Simulation summary

Q: What does PBEsol give for tetragonal strontium calcium tantalum oxide Sr₂CaTa₃O₉ in P4/mmm?
A: The length of lattice vector a is 4.005 angstrom and the c lattice constant is 12.06 angstrom.